Crystal	Symmetry	Case	Method	Remark	Result
monoclinic SrSnS$_2$	Cm, #8	holes	HSE06 + SOC	-	absolute Seebeck coefficient S(T = 900 K) at doping level N = 1e+18 cm⁻³ 465 μV/K; absolute Seebeck coefficient S(T = 900 K) at doping level N = 1e+19 cm⁻³ 314 μV/K; absolute Seebeck coefficient S(T = 900 K) at doping level N = 1e+20 cm⁻³ 155 μV/K
Ta2NiSe7	C2/m	electrons	r2SCAN + SOC	The undoped crystal's own electrons and holes change the coefficient by 10 μV/K or more up to 10²⁰ per cm³ at 300 K, up to 10²⁰ at 600 K and up to 10²¹ at 900 K, and the second set's often at heavier doping and lower temperature too. Those values, of which some even have their sign reversed, hang on the overlap, and on giving electrons and holes the same relaxation time. r2SCAN can close a real gap. HSE06 gives these bands no gap	absolute Seebeck coefficient S(T = 900 K) at doping level N = 1e+18 cm⁻³ 5 μV/K; absolute Seebeck coefficient S(T = 900 K) at doping level N = 1e+19 cm⁻³ 4 μV/K; absolute Seebeck coefficient S(T = 900 K) at doping level N = 1e+20 cm⁻³ -1 μV/K; absolute Seebeck coefficient S(T = 900 K) at doping level N = 1e+21 cm⁻³ -32 μV/K
monoclinic IrAsS$_4$	C2/m, #12	holes	HSE06 + SOC	-	absolute Seebeck coefficient S(T = 900 K) at doping level N = 1e+18 cm⁻³ 369 μV/K; absolute Seebeck coefficient S(T = 900 K) at doping level N = 1e+19 cm⁻³ 589 μV/K; absolute Seebeck coefficient S(T = 900 K) at doping level N = 1e+20 cm⁻³ 399 μV/K; absolute Seebeck coefficient S(T = 900 K) at doping level N = 1e+21 cm⁻³ 206 μV/K
tetragonal TiGeO$_4$	I$\bar{4}$m2, #119	free carriers (electrons)	r2SCAN + SOC	-	absolute Seebeck coefficient S(T = 900 K) at doping level N = 1e+18 cm⁻³ -712 μV/K; absolute Seebeck coefficient S(T = 900 K) at doping level N = 1e+19 cm⁻³ -514 μV/K; absolute Seebeck coefficient S(T = 900 K) at doping level N = 1e+20 cm⁻³ -315 μV/K; absolute Seebeck coefficient S(T = 900 K) at doping level N = 1e+21 cm⁻³ -124 μV/K